At the DFT-r2SCAN level, dilute-limit In incorporation in V₈N [P4₂/mnm, no. 136] (remark: it replaces V) shows a solution energy referenced to the solute chemical potential at saturation of 0.81 eV and a ΔV of 6.8 Å³ per solute atom.

According to DFT-r2SCAN, a (0001) slab of BaSn₅ [P6/mmm, no. 191] (top layer half a layer of Ba, then 2 Sn) has a direction-averaged surface stress (tensile positive) of 0.2 N/m.

At the r2SCAN+rVV10 with HSE06 band edges level, a vacant phosphorus site in K₅AuP₂ [P6₃/mmc, no. 194] shows an E(+1/0) - E_VBM of 1.11 eV and an E_CBM - E(+1/0) of 0.12 eV.

According to DFT-r2SCAN, a dilute oxygen atom occupying a nitrogen lattice site in LaNiBN [P4/nmm, no. 129] (remark: with a chemical potential of -2.54 eV for the replaced atom) has a solution energy E_sol (elemental solute reference) of -4.77 eV.